crystal  symmetry  system  method  result  measured
NiAs-type PtSn  P63/mmc, no. 194  +1.6% equibiaxial strain in (11-20)  HSE06  calculated band gap E_g 0.0 eV  unstrained PtSn (B8_1, P63/mmc): band gap 0 eV (a metal, no gap)
GaAl3P3Sb  Cm  -3% uniaxial strain along [010], other dimensions held  r2SCAN  strain energy 9.514 meV/atom; σ_uniaxial (tensile > 0) -4.631 GPa  -
tetragonal Zn4GeSe5  I4, no. 79  -  PBEsol  bulk modulus B_0 64 GPa  -
tetragonal barium platinum oxide Ba3PtO4  I4/mmm, no. 139  +0.5% equibiaxial strain in (001)  r²SCAN+SOC  calculated band gap E_g 2.0 eV  -